Computed values

At the HISS level, Ga on Hf's site near the interface of amorphous HfO2 on amorphous In3GaZn2O8 (1.2 Å into the amorphous HfO2 from interface 2, at a site bonded to 6 O) (remark: one site in one model; involves a charge at which the stack's own anions bond to each other; the same calculation in HSE06 missed its lab check) shows a transition level above valence band of amorphous In3GaZn2O8 (+1/-1) of 2.25 eV.